DFT results

Nb6WRh (I4/mmm)
functional: HSE
remark: doubtful: it includes the strain energy of another functional's geometry
ΔE_f: -0.17 eV/atom

Nb4Cr2RuPd (Pm)
functional: PET-OMat-S (machine-learned potential)
ΔE_f: 0.00 eV/atom

Cu2NiBa (R-3m)
functional: r²SCAN
ΔE_f: 0.01 eV/atom

AlB2-type chromium diboride (P6/mmm)
functional: r2SCAN+rVV10
remark: doubtful: it includes the strain energy of another functional's geometry
ΔE_f: -0.32 eV/atom
measured: formation enthalpy -130 kJ/mol, or -0.449 eV/atom (298 K)